* amorphous phase of InGaZnO4 (270 K/ps quench), Zn atom (bonded to 4 O; 3.19 Å from the defect) (the lower in shift of 2 such) at an O vacancy holding two H (charge +2; as one H on metal and a hydroxyl; the missing O was bonded to 3 Zn; nearest metals Zn at 1.8 Å, Zn at 2.2 Å, Zn at 2.5 Å, Zn at 3.2 Å and In at 3.7 Å): r2SCAN (remark: not checked against measurements; a learned potential made the glass; without the cell's charged background, about 0.2 eV higher per unit of positive charge; with the core hole its sign may differ) initial-state zinc 1s core-electron binding energy minus its mean value in the film without defects -0.03 eV, initial-state Zn 1s core-level binding energy shift relative to the same atom in the defect-free structure 0.08 eV